[r²SCAN] VNi3Pd2 (Cmmm, orthorhombic): plasma frequency ω_p = 3.58 eV, r.m.s. Fermi speed = 2.68 ×10⁵ m/s, product of resistivity and mean free path = 11.7 ×10⁻¹⁶ Ω m², minimum plasma frequency = 2.93 eV, largest principal plasma frequency = 3.96 eV, ρλ along the most favorable axis = 9.73 ×10⁻¹⁶ Ω m²
[r²SCAN] TiVC (Pnma, orthorhombic): plasma frequency ω_p = 3.58 eV, r.m.s. Fermi speed = 3.43 ×10⁵ m/s, product of resistivity and mean free path = 13.5 ×10⁻¹⁶ Ω m², minimum plasma frequency = 2.33 eV, largest principal plasma frequency = 4.71 eV, ρλ along the most favorable axis = 7.64 ×10⁻¹⁶ Ω m²
[r²SCAN] Co4GeB (Pnma, orthorhombic): plasma frequency ω_p = 1.82 eV, r.m.s. Fermi speed = 1.67 ×10⁵ m/s, product of resistivity and mean free path = 26.7 ×10⁻¹⁶ Ω m², minimum plasma frequency = 1.06 eV, largest principal plasma frequency = 2.76 eV, ρλ along the most favorable axis = 12.2 ×10⁻¹⁶ Ω m²
[r²SCAN] Ba2Mg4InGe3 (P-4m2, tetragonal): plasma frequency ω_p = 3.67 eV, r.m.s. Fermi speed = 6.56 ×10⁵ m/s, product of resistivity and mean free path = 30.3 ×10⁻¹⁶ Ω m², minimum plasma frequency = 0.85 eV, largest principal plasma frequency = 4.45 eV, ρλ along the most favorable axis = 21.3 ×10⁻¹⁶ Ω m²
[r²SCAN] Ti2Sb (P4/nmm, tetragonal): plasma frequency ω_p = 2.75 eV, r.m.s. Fermi speed = 2.75 ×10⁵ m/s, product of resistivity and mean free path = 19.5 ×10⁻¹⁶ Ω m², minimum plasma frequency = 0.79 eV, largest principal plasma frequency = 3.32 eV, ρλ along the most favorable axis = 13.5 ×10⁻¹⁶ Ω m²
[r²SCAN] CaYNi2P2 (P-3m1, trigonal): plasma frequency ω_p = 3.78 eV, r.m.s. Fermi speed = 5.98 ×10⁵ m/s, product of resistivity and mean free path = 21.7 ×10⁻¹⁶ Ω m², minimum plasma frequency = 0.56 eV, largest principal plasma frequency = 4.61 eV, ρλ along the most favorable axis = 14.6 ×10⁻¹⁶ Ω m²
[r²SCAN] Y8Sn5P (I-4): plasma frequency ω_p = 1.33 eV, r.m.s. Fermi speed = 1.74 ×10⁵ m/s, product of resistivity and mean free path = 52.0 ×10⁻¹⁶ Ω m², minimum plasma frequency = 1.21 eV, largest principal plasma frequency = 1.39 eV, ρλ along the most favorable axis = 47.7 ×10⁻¹⁶ Ω m²
[r²SCAN] ZrPdPt4 (Cmcm, orthorhombic): plasma frequency ω_p = 3.96 eV, r.m.s. Fermi speed = 4.10 ×10⁵ m/s, product of resistivity and mean free path = 14.1 ×10⁻¹⁶ Ω m², minimum plasma frequency = 3.49 eV, largest principal plasma frequency = 4.32 eV, ρλ along the most favorable axis = 12.0 ×10⁻¹⁶ Ω m²
[r²SCAN] Zn2In2Ga3 (C2/m, monoclinic): plasma frequency ω_p = 8.74 eV, r.m.s. Fermi speed = 12.6 ×10⁵ m/s, product of resistivity and mean free path = 8.58 ×10⁻¹⁶ Ω m², minimum plasma frequency = 7.47 eV, largest principal plasma frequency = 9.56 eV, ρλ along the most favorable axis = 7.40 ×10⁻¹⁶ Ω m²
[r²SCAN] LaY5In6 (Immm, orthorhombic): plasma frequency ω_p = 3.30 eV, r.m.s. Fermi speed = 4.94 ×10⁵ m/s, product of resistivity and mean free path = 25.6 ×10⁻¹⁶ Ω m², minimum plasma frequency = 3.08 eV, largest principal plasma frequency = 3.53 eV, ρλ along the most favorable axis = 22.7 ×10⁻¹⁶ Ω m²
[r2SCAN+U] LaCu3Rh4O12 (Im-3, cubic): plasma frequency ω_p = 1.56 eV, r.m.s. Fermi speed = 2.74 ×10⁵ m/s, product of resistivity and mean free path = 57.9 ×10⁻¹⁶ Ω m², degree of spin polarization of the current = -100 %
[r²SCAN] Pa2CH2 (P-3m1, trigonal): plasma frequency ω_p = 2.66 eV, r.m.s. Fermi speed = 2.76 ×10⁵ m/s, product of resistivity and mean free path = 20.9 ×10⁻¹⁶ Ω m², minimum plasma frequency = 2.58 eV, largest principal plasma frequency = 2.71 eV, ρλ along the most favorable axis = 20.7 ×10⁻¹⁶ Ω m²
[r²SCAN] YMg4Ag2 (P42/mnm): plasma frequency ω_p = 4.82 eV, r.m.s. Fermi speed = 5.98 ×10⁵ m/s, product of resistivity and mean free path = 13.6 ×10⁻¹⁶ Ω m², minimum plasma frequency = 4.39 eV, largest principal plasma frequency = 5.58 eV, ρλ along the most favorable axis = 10.4 ×10⁻¹⁶ Ω m²
[r²SCAN] Ti4W2In3C3 (C2/c): plasma frequency ω_p = 2.72 eV, r.m.s. Fermi speed = 3.29 ×10⁵ m/s, product of resistivity and mean free path = 23.9 ×10⁻¹⁶ Ω m², minimum plasma frequency = 1.76 eV, largest principal plasma frequency = 3.14 eV, ρλ along the most favorable axis = 18.5 ×10⁻¹⁶ Ω m²
[r²SCAN] Sr3Rh4Zn2 (C2/m, monoclinic): plasma frequency ω_p = 2.35 eV, r.m.s. Fermi speed = 2.77 ×10⁵ m/s, product of resistivity and mean free path = 28.1 ×10⁻¹⁶ Ω m², minimum plasma frequency = 1.68 eV, largest principal plasma frequency = 3.03 eV, ρλ along the most favorable axis = 16.0 ×10⁻¹⁶ Ω m²
[r²SCAN] Pd8GaSe2 (P-1): plasma frequency ω_p = 3.30 eV, r.m.s. Fermi speed = 3.86 ×10⁵ m/s, product of resistivity and mean free path = 18.6 ×10⁻¹⁶ Ω m², minimum plasma frequency = 2.83 eV, largest principal plasma frequency = 3.61 eV, ρλ along the most favorable axis = 16.0 ×10⁻¹⁶ Ω m²